Simulation summary

HISS predicts that the Zr_Hf–V_O complex in baddeleyite-type hafnium dioxide (on the O site with 3 Hf neighbours at a mean 2.08 Å, net spin 0 μB at charge +2 and 1 μB at charge +1) (remark: from an extrapolated curve; such barriers missed their lab check, and real ones can be far lower) has a classical e⁻ capture barrier (CCD curve crossing, q_initial = +2) of 0.29 eV.